First-principles data

Li2PdIn (F-43m) was studied in PET-MAD-S 1.6 (machine-learned potential), where its volume per atom equals 16.0 Å³/atom. TaMo2B6 (P6/mmm) was studied in PBEsol, where its volume per atom equals 8.8 Å³/atom.